an O vacancy with added 2 H near the interface of monoclinic HfO2(001) on amorphous SiO2, 0.7 Å into the monoclinic HfO2 from interface 1; TASK (remark: one site in one model; shallow levels aren't counted; the passivant doesn't stay bonded at the defect; a nearby site is lower; a lower state of another sort isn't counted; its depth differs with its charge); lowest-formation-energy charge state at the VBM of monoclinic HfO2: 4 e; thermodynamically stable charge q with E_F at E_C of monoclinic HfO2: -2 e